{"compound": "cubic GaPt7", "space_group": "No. 225", "method": "DFT-r2SCAN", "remark": "doubtful: it includes the strain energy of another functional's geometry", "formation energy [eV/atom]": -0.23}